Simulation summary

tantalum carbide (TaC) (Fm-3m, cubic), free-standing 0.47 nm thick (110) film, 3-layer slab / r2SCAN (remark: this method missed its lab check on elements' work functions; magnetic here, unlike the bulk, perhaps spuriously) / Φ 4.37 eV
bare Cu(100) substrate, ordered monolayer of the alcohol C4H10O (R-OH → RO* + ½ H2, R = butyl), coverage 3.94 molecules nm⁻², 1 per surface cell / rev-vdW-DF2 / number of gauche defects in the tails 0 per cell / average number of bonds to the surface 4 per molecule / avg. bond length, adsorbate O to substrate Cu 2.17 Å